Co5Pd3 (P-6m2), uniaxial strain ε = -0.5% along [0001] / PBE / density of states within about 0.2 eV of the Fermi level: 1.081 states/eV per atom / spin polarisation near the Fermi level: -57.57 % / largest spin moment on one atom: 1.855 μB / energy relative to the unstrained cell: 0.269 meV/atom / uniaxial stress, positive in tension: -1.317 GPa